transition-state theory on RPBE with r2SCAN+rVV10's prefactor predicts that a single Mo adatom on Cu(110) under 3% of biaxial tension (remark: not checked against measurements; the adatom is metastable, as it's lower once it enters or rearranges the surface; the prefactor is assumed, and may be tenfold off) has a single-path rate of place exchange between adatom and surface atom at 25 °C of 2e+09 s⁻¹, a single-path rate of place exchange between adatom and surface atom at 100 °C of 7.5e+09 s⁻¹ and a single-path rate of place exchange between adatom and surface atom at 250 °C of 3.4e+10 s⁻¹.

transition-state theory on r2SCAN+rVV10 gives a single Mo adatom on W(100) (remark: this method missed its lab check on barriers; the slab's magnetism may be an artefact; the prefactor is assumed, and may be tenfold off) a single-path rate of place exchange between adatom and surface atom at 25 °C of 6.5e-28 s⁻¹, a single-path rate of place exchange between adatom and surface atom at 100 °C of 6.6e-20 s⁻¹, a single-path rate of place exchange between adatom and surface atom at 250 °C of 9e-11 s⁻¹ and a single-path rate of place exchange between adatom and surface atom at 400 °C of 1e-05 s⁻¹.

transition-state theory on RPBE with r2SCAN+rVV10's prefactor predicts that a single adsorbed Mo atom on Mo(110) surface-alloyed with Zn to 25% of the top layer (remark: not checked against measurements; the added element's arrangement is assumed; the prefactor is assumed, and may be tenfold off) has a single-path rate of place exchange between adatom and surface atom at 25 °C of 2.2e-06 s⁻¹, a single-path rate of place exchange between adatom and surface atom at 100 °C of 0.010 s⁻¹, a single-path rate of place exchange between adatom and surface atom at 250 °C of 150 s⁻¹ and a single-path rate of place exchange between adatom and surface atom at 400 °C of 31000 s⁻¹.

transition-state theory on PBEsol predicts that a single Cu adatom on Ta(110) with Ni in a quarter of its top layer (remark: not checked against measurements; the added element's arrangement is assumed; the prefactor is assumed, and may be tenfold off) has a single-path rate of place exchange between adatom and surface atom at 25 °C of 1.8 s⁻¹, a single-path rate of place exchange between adatom and surface atom at 100 °C of 500 s⁻¹, a single-path rate of place exchange between adatom and surface atom at 250 °C of 310000 s⁻¹ and a single-path rate of place exchange between adatom and surface atom at 400 °C of 1.1e+07 s⁻¹.